We ran PET-MAD-S 1.6 (machine-learned potential) on the (100) surface of RbCaCl3 (P4/mbm) (3.7 Å film) and found that its surface energy per unit area is 0.32 J m-2.
We ran DFT-LDA on monoclinic Ba$_2$MgAl$_2$As$_4$(010) surface (#12) (8.1 Å film) (remark: doubtful: it includes the strain energy of another functional's geometry) and found that its surface energy per unit area is 0.94 J m-2.
When the (10-11) surface of NaMnCl3 (R-3) (5.4 Å film) is calculated with PET-OMat-S (machine-learned potential), the surface energy per unit area is 0.18 J m-2.
We ran r2SCAN meta-GGA on tetragonal MgCdSSe(110) surface (#123) (10.9 Å film) and found that its surface energy per unit area is 0.30 J m-2.